DFT results

We ran DFT-r2SCAN on B2 cobalt aluminide (Pm3̄m, no. 221) and found that its DOS within ~0.2 eV of E_F is 0.380 states/eV per atom and its average Fermi velocity is 3.128 10⁵ m/s. When the (11-20) surface of HfVN2 (P-6m2) (5.9 Å film) is calculated with DFT-PBEsol, the DOS within ~0.2 eV of E_F is 0.721 states/eV per atom. We ran DFT (LDA) on the (101̄0) facet of GaN (gallium nitride) (8.3 Å film) and found that its E_vac − E_VBM is 6.0 eV. In experiments on GaN (P63mc), the ionisation energy is 7.5 eV (p-type; sum of electron affinity and band gap). When the (101̄0) facet of ordered Mg₀.₅Zn₀.₅Se (P6₃mc, no. 186) (7.2 Å film) is calculated with DFT-PBE, the mean NN distance is 2.457 angstrom, the slab thickness d between the centres of the outermost atoms is 6.970 angstrom and the shortest nearest-neighbor distance is 2.349 angstrom. We ran vdW-DF2 on substitutional Sb on the Pb site in BaPbTi₂O₆ (I4mm, no. 107) (1 in 4) (remark: doubtful: the moment doesn't fit the electron count, so bands are partly filled on this k-mesh) and found that its total spin magnetic moment of the cell is 0.778 μ_B and its highest spin moment of any atom is 0.186 μ_B. We ran SCAN on ordered Ba₀.₅Sr₀.₅Zr₀.₅Ti₀.₅O₃ (Pmmm, no. 47) and found that its directionally averaged hole effective mass (harmonic mean) is 1.289 m_0. We ran revPBE on L10 NiFe (P4/mmm, no. 123) (remark: doubtful: it includes the strain energy of another functional's geometry) and found that its formation energy from the elements is -0.1 eV atom⁻¹. We ran HSE06@PBE on the (101̄0) facet of wurtzite magnesium telluride (P6₃mc, no. 186) (11.9 Å film) and found that its conduction band minimum below the vacuum level is 3.0 eV.